first intermediate in the aqueous cleavage of the Si-O bond of Si(OH)3-OGa(OH)2(H2O) (a cluster model of a silicate of Ga) by HF2⁻, 3 further explicit waters, etchant at 1 mol/L, associative path; at this point: adduct by B3LYP-D4/C-PCM → interatomic distance r(Si-O) for the bond to the departing group 1.638 Å, length of the new Si-F bond 1.841 Å, ∠(new bond, bond to LG) 90 deg
charge-compensated La/Ga co-doped polar orthorhombic ZrO2 (Pca2_1) with La on 3.12% and Ga on 3.12% of cation sites and vacancies on 1.56% of O sites, stress-free, one quasi-random Zr30LaGaO63 cell, single domain, axis 1 the long one and 3 along the polarization as counted from fluorite by PBEsol (remark: not checked against measurements) → piezoelectric strain constant d33 -3.3 pm/V, piezoelectric strain constant d31 -1.7 pm/V, piezoelectric strain constant d32 -4.0 pm/V, piezoelectric strain constant d15 -2.4 pm/V, piezoelectric strain constant d24 8.0 pm/V, thin-film piezoelectric coefficient d33,f along c, substrate-clamped -5.12 pm/V
amorphous In-Ga-Zn oxide (In:Ga:Zn = 1:2:1), In atom (bonded to 5 O; 3.56 Å from the defect) at interstitial H (charge -1; as H on metal; nearest metals Zn at 1.6 Å, Ga at 1.8 Å, In at 3.1 Å, Ga at 3.2 Å and Ga at 3.2 Å) by HSE06 on r2SCAN geometries (remark: such values missed their lab check, which had only other elements; a learned potential made the glass; usually not the lowest form at this charge; the sign means little, as η is near 1) → C_Q (e²qQ/h) of ¹¹⁵In 255 MHz
free-standing wurtzite (P6_3mc) ZnO(10-10) slab with 3 cation layers, bare by r2SCAN+rVV10 (remark: not checked against measurements; the k-mesh can miss a band edge) → ionization energy averaged over both surfaces 5.92 eV, mean electron affinity of the two faces 4.57 eV, computed energy band gap (counting any surface states) 1.35 eV
gaseous Sn(OEt), name: ethoxotin by ωB97M-V without VV10//ωB97X-D3(BJ) (remark: not checked against measurements) → electronic contribution to the mean static polarizability 11.9 Å3
gas-phase reaction BMe2(NHtBu) → BMe2 + NHtBu by r2SCAN-D4//PBE0-D3(BJ) (remark: not checked against measurements) → bond dissociation enthalpy, ΔH_298 500.5 kJ/mol
a-In–Ga–Zn–O with cation ratio In:Ga:Zn = 2:1:1, H atom (neighbours Zn at 1.90 Å (which has 4 O), In at 2.02 Å (5 O), In at 2.19 Å (4 O); nearest O at 2.73 and 2.82 Å) at an O vacancy holding two H (charge 0; as two H on metals; the missing O was bonded to 2 In and 2 Zn; nearest metals Zn at 2.0 Å, In at 2.1 Å, In at 2.2 Å, Zn at 2.5 Å and Zn at 3.4 Å) by HSE06 on r2SCAN geometries (remark: such values missed their lab check, which had only other elements; a learned potential made the glass) → electric quadrupole coupling constant C_Q of the ²H nucleus -0.027 MHz, electric-field-gradient (EFG) asymmetry η 0.14
Al(111) with one Al atom 2.4 Å below the surface replaced by Si by rev-vdW-DF2 (remark: this method missed its lab check on pure metals) → substitutional energy of Si at the Al site (μ_Si and μ_Al from the pure solids) 0.42 eV, E_seg (vs. equivalent site 4.7 Å deep, negative when this site is preferred) -0.05 eV